Simulation summary

PBEsol predicts that MnFe5Ni4 in P4mm has an elastic stiffness coefficient c13 of 151.3 GPa, an elastic stiffness coefficient c33 of 347.1 GPa, an elastic stiffness coefficient c44 of 118.9 GPa, a largest local magnetic moment (spin contribution) of 2.527 Bohr magnetons, a Poisson's ratio (Voigt–Reuss–Hill average) of 0.316 and a longitudinal wave speed c_L in a polycrystal of 6.031 km/s.
PBEsol predicts that HfPt2 in I4/mmm has an elastic stiffness coefficient c13 of 166.3 GPa, an elastic stiffness coefficient c33 of 331.2 GPa, an elastic stiffness coefficient c44 of 76.70 GPa and a Poisson's ratio (Voigt–Reuss–Hill average) of 0.401.
PBEsol predicts that Cu2CdGeS4 in I-42m has an elastic stiffness coefficient c13 of 67.66 GPa, an elastic stiffness coefficient c33 of 99.37 GPa, an elastic stiffness coefficient c44 of 39.47 GPa, a Poisson's ratio (Voigt–Reuss–Hill average) of 0.339, a longitudinal wave speed c_L in a polycrystal of 5.044 km/s and a transverse wave speed c_T in a polycrystalline solid of 2.488 km/s.
PBEsol gives In6AlP7 in R3m an elastic stiffness coefficient c13 of 39.37 GPa, an elastic stiffness coefficient c33 of 130.2 GPa, an elastic stiffness coefficient c44 of 29.49 GPa, a Poisson's ratio (Voigt–Reuss–Hill average) of 0.291 and a Vickers hardness (empirical model) of 5.082 GPa.
Measurements on MnCo2Sn (L2_1, Fm-3m) find an ordered moment of 3.6 μB (for Mn). PBEsol gives MnCo2Sn in P4/mmm an elastic stiffness coefficient c13 of 164.5 GPa, an elastic stiffness coefficient c33 of 246.6 GPa, an elastic stiffness coefficient c44 of 133.1 GPa, a largest local magnetic moment (spin contribution) of 3.171 Bohr magnetons and a Poisson's ratio (Voigt–Reuss–Hill average) of 0.302.
PBEsol predicts that La2ScZn in P4mm has an elastic stiffness coefficient c13 of 28.85 GPa, an elastic stiffness coefficient c33 of 45.95 GPa, an elastic stiffness coefficient c44 of 34.55 GPa, a Poisson's ratio (Voigt–Reuss–Hill average) of 0.218, a longitudinal wave speed c_L in a polycrystal of 3.458 km/s and a transverse wave speed c_T in a polycrystalline solid of 2.076 km/s.
PBEsol predicts that Cr2InCl6 in P-31m has an elastic stiffness coefficient c13 of 15.65 GPa, an elastic stiffness coefficient c33 of 23.61 GPa, an elastic stiffness coefficient c44 of 8.68 GPa, a largest local magnetic moment (spin contribution) of 3.150 Bohr magnetons, a Poisson's ratio (Voigt–Reuss–Hill average) of 0.365 and a longitudinal wave speed c_L in a polycrystal of 3.187 km/s.
PBEsol predicts that InAl2NP2 in I-4m2 has an elastic stiffness coefficient c13 of 77.14 GPa, an elastic stiffness coefficient c33 of 105.6 GPa, an elastic stiffness coefficient c44 of 50.71 GPa, a Poisson's ratio (Voigt–Reuss–Hill average) of 0.305, a Vickers hardness (empirical model) of 6.623 GPa and a longitudinal wave speed c_L in a polycrystal of 6.376 km/s.